Simulation summary

With AM05, we obtain for Zn8SeTe7 (P3m1) (-1% biaxial strain in the (10-10) plane) a theoretical smallest direct gap of 0.701 eV.

Calculations on SiGe7 (P-4m2) (-3% uniaxial strain along [110]) with r2SCAN (remark: without LO-TO splitting) yield an ω_max(Γ) of 405 cm⁻¹.

Calculations on half-Heusler TiPtGe (+3% (110) biaxial strain, out-of-plane dimension fixed) with GW (G0W0@PBE) yield a theoretical smallest direct gap of 1.865 eV.

With PBEsol, we obtain for ordered Ca₅Mg₀.₅Cd₀.₅ (I4/mmm) a cell volume per atom of 36.6 Å^3/atom.